DFT results

According to r2SCAN, Mn6NiBi2 [P-62m] (remark: not the ground state; doubtful: it relaxed to a cell whose proportions differ from the given one's by over 8%) has an electronic density of states near the Fermi level (within about 0.2 eV) of 0.771 states/eV per atom, a DOS spin polarization near EF of -52.08 % and a highest spin moment of any atom of 4.153 Bohr magnetons.
At the r2SCAN level, GaMnNbC [P-6m2, #187] shows an electronic density of states near the Fermi level (within about 0.2 eV) of 0.234 states/eV per atom, a DOS spin polarization near EF of -32.85 % and a highest spin moment of any atom of 3.158 Bohr magnetons.
At the vdW-DF3-opt2 level, PtMoHfS6 [P3m1, #156] shows an electronic density of states near the Fermi level (within about 0.2 eV) of 0.193 states/eV per atom.
According to r2SCAN, Nb6AlSb [Pm-3] has an electronic density of states near the Fermi level (within about 0.2 eV) of 1.291 states/eV per atom.